First-principles data

We ran GGA-PBEsol on a neutral Ge-on-U antisite in UGeO4 (I41/a) (24-atom cell) and found that its net spin magnetic moment per cell is 4 Bohr magnetons and its highest spin magnetic moment among all atomic sites is 1.537 Bohr magnetons.